crystal  space group  case  functional  minimum optical phonon frequency ω_min at the Γ point (imaginary modes negative) [cm⁻¹]
Sr2CaPbTe4  P2/m, monoclinic  +1.5% uniaxial strain along [001]  BEEF-vdW  36.88
ScTi5  P-62m  on the lattice of ScZr5  DFT-r2SCAN  -93.85